Computed values

We ran GGA-PBEsol on Hf2V2SiGe (I4mm, #107) and found that its DOS near EF (about ±0.2 eV) is 0.509 states/eV per atom.